amorphous Al2O3 with 7.2 OH per nm², reaction O-[C4H12NSi]* + MoCl5 → O-MoCl4* + [C4H12NSi]Cl at a full inhibitor layer of bis(dimethylamino)dimethylsilane (bound by SiMe2(NMe2)2 + H* → SiC4H12N* + C2H7N; 1.8 per nm²), less one molecule per cell,, 1.11 nm² cell; HSE06-D3(BJ)//r2SCAN+rVV10 (remark: not checked against measurements; one patch of a glass that a learned potential made; other bonds change too; the slab has a lower form); reaction energy from the separated reactants to the adsorbed products: -1.35 eV; reaction energy to the fully separated products, referenced to the separated reactants: -0.92 eV
elementary step HCOOH* + F* ⟶ HCOO* + HF* on F-precovered Mo(110) at 10.7 F per nm², 1.12 nm² cell; rev-vdW-DF2 (remark: not checked against measurements; the layer rearranges into a higher form than its reference, and a lower one may exist; an adsorbed state may be short-lived; the layer has a lower arrangement that the search missed); energy of reaction with all species adsorbed separately: 0.13 eV
Ti(CH3C(CH2)CH3)I3(ad) → TiI3(ad) + CH3C(CH2)CH3(ad) on Al3Ti(110) (Al-terminated); RPBE//rev-vdW-DF2 (remark: this method puts whole depositions too far uphill); energy of reaction with all species adsorbed separately: -0.62 eV
reaction Ti(N(CH3)2)3(NH3)(Cp)* → Ti(N(CH3)2)3(Cp)* + NH3* on N/Ti-terminated TiN(100); optB88-vdW//rev-vdW-DF2 (remark: this method puts whole depositions too far uphill); energy of reaction with all species adsorbed separately: 0.07 eV